DFT results

crystal; space group; case; functional; density of electronic states g(E) within roughly 0.4 eV on either side of the Fermi level [states/eV per atom]
monoclinic W2NbCN2; C2; -; GGA-PBEsol; 0.277
tetragonal WSi2; I4/mmm; Ga substituting for Si, under -0.5% of biaxial strain in the (001) plane, 25% Ga; AM05; 0.283
cubic Sn3SiGe4; P-43m; -; LDA; 0.082
AgSnSe2; R-3m; -; GGA-PBE; 0.284